DFT results

Q: What does r²SCAN+rVV10 give for the band of the rock of CH3 bonded to C (mixed with the C-C stretch of CH3 bonded to C; rock of CH3 bonded to N; the lower in wavenumber of 2 such; 2 modes per cell) at the reacting site after the step O-H* + O-Hf(NEtMe)3* → (O)2Hf(NEtMe)2* + HNEtMe (earlier: Hf(NEtMe)4 binds at O-H and loses NEtMe as HNEtMe) on SiO2 (amorphous, surface OH: 4.1 nm⁻²) (1.5 nm² cell) (remark: one small patch, and a learned potential made the glass; the product may have lower forms)?
A: The share of the named motion in the band is 21 %.

Task: estimate the r²SCAN+rVV10 result for the band of the umbrella of GeH3 bonded to Si (mixed with the umbrella of GeH3 bonded to Ge; one mode per cell) at the reacting site after the step Ge2H6(g) → GeH3* + GeH3* (at neighbouring atoms of two dimers in one row (bare Si and bare Ge)) on otherwise H-covered Si(001)-2×1 (2.4 nm² cell) (remark: the product may have lower forms).
Answer: share of the named motion in the band 56 %